At the PBEsol ΔSCF on r2SCAN+rVV10 geometries level, a surface Zr atom (bonded to 6 O and H; 1.3 Å below the adsorbate-free surface's top heavy atom) beside intact adsorbed trisilylamine on bare monoclinic ZrO2(-111) (coverage 0.75 per nm²) (remark: its lab check passed, but had no case like this; its calibration, in a metal, may not carry over; at best metastable, as a reacted form is lower; less sure for a transition metal in a compound) shows a Zr 3d5/2 core ionization energy (relative to the vacuum level of the surface with no adsorbate, calibrated using one experimental peak) of 186.35 eV.

According to HSE06 ΔSCF on r2SCAN+rVV10 geometries, a Zr atom (in C9H24N3O3Zr; bonded to 3 N, and to 2 O of the surface) of the adsorbed product of the step O-Zr(NEtMe)3* + O3 → O-Zr(NEtMe)2(NMeCHMe-OOOH)* (earlier: Zr(NEtMe)4 binds at O-H and loses NEtMe as HNEtMe) on α-cristobalite SiO2(101) with 4.9 Q³ silanols/nm² (at a coverage of 0.61/nm²) (remark: its lab check passed, but had no case like this; its calibration, in a metal, may not carry over; the product may have lower forms; less sure for a transition metal in a compound) has a Zr 3d5/2 core ionization energy (relative to the vacuum level of the surface with no adsorbate, calibrated using one experimental peak) of 186.02 eV.

At the PBEsol ΔSCF on r2SCAN+rVV10 geometries level, a Zr atom (in C9H24N3Zr; bonded to 3 N, and to 2 N of the surface) of the adsorbed product of the step N-H* + Zr(NEtMe)4 → N-Zr(NEtMe)3* + HNEtMe on (0001) face of beta-Si3N4 bearing 6.0 NH2 and 6.0 NH species per square nanometre (at a coverage of 0.67/nm²) (remark: its lab check passed, but had no case like this; its calibration, in a metal, may not carry over; the product may have lower forms; less sure for a transition metal in a compound) shows a Zr 3d5/2 core ionization energy (relative to the vacuum level of the surface with no adsorbate, calibrated using one experimental peak) of 183.98 eV.

At the HSE06 ΔSCF on r2SCAN+rVV10 geometries level, a Zr atom (bonded to 4 N, and to 2 O of the surface) of intact adsorbed Zr(NMe2)4 on bare (-111) surface of monoclinic HfO2 (at a coverage of 0.76/nm²) (remark: its lab check passed, but had no case like this; its calibration, in a metal, may not carry over; less sure for a transition metal in a compound) shows a Zr 3d5/2 core ionization energy (relative to the vacuum level of the surface with no adsorbate, calibrated using one experimental peak) of 185.77 eV.